DFT results

We ran RPBE on r²SCAN+rVV10 geometries on a polar Pca2_1 ZrO2(001) slab between the Ti faces of two TiN(111) electrodes shorted together (8 cation planes thick, rock-salt TiN strained to fit the film, abrupt single-domain model, polarization counted from cubic fluorite, with 1/2 O added for each outermost cation at its top interface, polarized away from the top interface) (remark: the same calculation in HSE06 missed its lab check; a band edge is near the Fermi level in r2SCAN+rVV10, so carriers may spill into the film; electrons in the film probably pin an interface's barrier) and found that its electron Schottky barrier height with polarization pointing away from the interface is 0.49 eV, its electron SBH at the interface on the head side of the polarization vector is 0.20 eV, its hole barrier height for polarization directed away from the interface is 3.47 eV and its hole injection barrier at the electrode to which the polarization points is 3.76 eV.
When (0001)-oriented wurtzite Al0.67Sc0.33N between short-circuited titanium-terminated TiN(111) electrodes (8 ML (cation planes), minority cation in zigzag chains, rocksalt TiN strained in-plane to the film, sharp interfaces, single domain, interfacial metal layer of the top electrode replaced by Ru, P pointing toward the top interface) is calculated with TASK on r²SCAN+rVV10 geometries (remark: the same calculation in HSE06 missed its lab check; the electrode is strained by up to 5.6%), the electron Schottky barrier height with polarization pointing away from the interface is 0.90 eV, the electron SBH at the interface on the head side of the polarization vector is 2.16 eV, the hole barrier height for polarization directed away from the interface is 3.09 eV and the hole injection barrier at the electrode to which the polarization points is 1.83 eV.
When a shorted capacitor of polar (Pca21) HfO2 (111) between Ru(0001) electrodes (6 cation planes thick, hcp Ru strained to fit the film, abrupt single-domain model, polarization counted from cubic fluorite, with 1/2 N added for each outermost cation at its top interface, polarized toward the top interface) is calculated with r²SCAN+rVV10 (remark: the same calculation in HSE06 missed its lab check), the electron Schottky barrier height with polarization pointing away from the interface is 2.16 eV, the electron SBH at the interface on the head side of the polarization vector is 2.51 eV, the hole barrier height for polarization directed away from the interface is 2.82 eV and the hole injection barrier at the electrode to which the polarization points is 2.47 eV.
We ran HSE06 band edges on the r²SCAN+rVV10 line-up on the short-circuited ZrB2/wz-Al0.75Y0.25N/ZrB2 heterostructure (B-terminated electrodes, all layers (0001)-oriented) (single-domain ordered alloy film of 8 cation planes, less abundant cation in zigzag chains, atomically sharp contacts to AlB2-type ZrB2 strained to the film) (remark: this method missed its lab check; the electrode is strained by up to 5.6%) and found that its electron Schottky barrier height with polarization pointing away from the interface is 1.11 eV, its electron SBH at the interface on the head side of the polarization vector is 2.15 eV, its hole barrier height for polarization directed away from the interface is 2.93 eV and its hole injection barrier at the electrode to which the polarization points is 1.88 eV.
We ran RPBE on r²SCAN+rVV10 geometries on a polar Pca2_1 HfO2(001) slab between the Ti faces of two TiN(111) electrodes shorted together (8 cation planes thick, rock-salt TiN strained to fit the film, abrupt single-domain model, polarization counted from cubic fluorite, with 1 O removed for each outermost cation at its top interface, polarized toward the top interface) (remark: the same calculation in HSE06 missed its lab check; electrons in the film probably pin an interface's barrier) and found that its electron Schottky barrier height with polarization pointing away from the interface is 0.97 eV, its electron SBH at the interface on the head side of the polarization vector is 0.32 eV, its hole barrier height for polarization directed away from the interface is 3.56 eV and its hole injection barrier at the electrode to which the polarization points is 4.20 eV.
We ran TASK on r²SCAN+rVV10 geometries on a shorted ZrO2-based FeCAP (Pca21 phase, (111) orientation) with Au(111) electrodes (6 cation layers thick, fcc Au strained to match the film, abrupt interfaces, single domain, polarization referenced to cubic fluorite) (remark: the same calculation in HSE06 missed its lab check; the electrode is strained by up to 6.8%; an electrode reconstructed) and found that its electron Schottky barrier height with polarization pointing away from the interface is 2.61 eV, its electron SBH at the interface on the head side of the polarization vector is 2.21 eV, its hole barrier height for polarization directed away from the interface is 2.51 eV and its hole injection barrier at the electrode to which the polarization points is 2.91 eV.
We ran spin-polarized r²SCAN+rVV10 on geometries relaxed without spin on a shorted capacitor of polar (Pca21) Hf0.5Zr0.5O2 (001) between O-ended RuO2(100) electrodes (8 cation planes thick, ordered alloy, rutile RuO2 strained to fit the film, abrupt single-domain model, polarization counted from cubic fluorite, with 1/2 O removed and 1/2 F added for each outermost cation at its top interface, polarized toward the top interface) (remark: the same calculation in HSE06 missed its lab check; an electrode reconstructed) and found that its electron Schottky barrier height with polarization pointing away from the interface is 3.60 eV, its electron SBH at the interface on the head side of the polarization vector is 2.10 eV, its hole barrier height for polarization directed away from the interface is 1.00 eV and its hole injection barrier at the electrode to which the polarization points is 2.49 eV.
We ran PBEsol on r²SCAN+rVV10 geometries on a shorted capacitor of wurtzite Al0.67Sc0.33N (0001) on Pt(111) and under Zr-ended ZrN(111) (8 cation planes thick, ordered alloy with zigzag chains of the rarer cation, fcc Pt and rock-salt ZrN strained to fit the film, abrupt single-domain model, polarized toward the top interface) (remark: the same calculation in HSE06 missed its lab check; a band edge may be pinned at the Fermi level) and found that its electron Schottky barrier height with polarization pointing away from the interface is 1.38 eV, its electron SBH at the interface on the head side of the polarization vector is 0.23 eV, its hole barrier height for polarization directed away from the interface is 1.14 eV and its hole injection barrier at the electrode to which the polarization points is 2.29 eV.
When a shorted MIM capacitor with a wurtzite AlN(0001) dielectric and Pt(111) electrodes (8 cation planes thick, fcc Pt strained to fit the film, single domain, with 1/3 O added for each outermost cation at its top interface, polarized away from the top interface) is calculated with HSE06 band edges on the r²SCAN+rVV10 line-up (remark: this method missed its lab check; an electrode reconstructed; an interface reacted), the electron Schottky barrier height with polarization pointing away from the interface is 3.42 eV, the electron SBH at the interface on the head side of the polarization vector is 3.56 eV, the hole barrier height for polarization directed away from the interface is 2.26 eV and the hole injection barrier at the electrode to which the polarization points is 2.11 eV.
When a polar Pca2_1 Hf0.5Zr0.5O2(001) slab between the N faces of two TiN(111) electrodes shorted together (thickness 8 cation planes, ordered alloy, NaCl-type TiN strained to the film, abrupt single-domain model, cubic fluorite as the polarization reference, top interface with 1/2 additional H per outermost cation, polarization down (away from the top)) is calculated with TASK on r²SCAN+rVV10 geometries (remark: the same calculation in HSE06 missed its lab check; an electrode reconstructed), the electron Schottky barrier height with polarization pointing away from the interface is 2.40 eV, the electron SBH at the interface on the head side of the polarization vector is 4.84 eV, the hole barrier height for polarization directed away from the interface is 3.00 eV and the hole injection barrier at the electrode to which the polarization points is 0.56 eV.
We ran RPBE on r²SCAN+rVV10 geometries on a shorted Hf0.5Zr0.5O2-based FeCAP (Pca21 phase, (001) orientation) with Cu(001) electrodes (single-domain ordered-alloy film of 8 cation layers, abrupt interfaces, fcc-Cu coherently strained to the film, cubic fluorite as the polarization reference) (remark: the same calculation in HSE06 missed its lab check) and found that its electron Schottky barrier height with polarization pointing away from the interface is 1.58 eV, its electron SBH at the interface on the head side of the polarization vector is 1.92 eV, its hole barrier height for polarization directed away from the interface is 2.57 eV and its hole injection barrier at the electrode to which the polarization points is 2.23 eV.
We ran HSE06 band edges on the r²SCAN+rVV10 line-up on a polar o-phase (Pca21) Hf0.5Zr0.5O2 (001) layer between two grounded Si-terminated CoSi2 (001) contacts (8 cation planes thick, ordered alloy, fluorite-type CoSi2 strained to fit the film, abrupt single-domain model, polarization counted from cubic fluorite, with 1/2 O removed for each outermost cation at its top interface, polarized toward the top interface) (remark: this method missed its lab check; the electrode is strained by up to 5.1%) and found that its electron Schottky barrier height with polarization pointing away from the interface is 1.93 eV, its electron SBH at the interface on the head side of the polarization vector is 1.73 eV, its hole barrier height for polarization directed away from the interface is 3.82 eV and its hole injection barrier at the electrode to which the polarization points is 4.02 eV.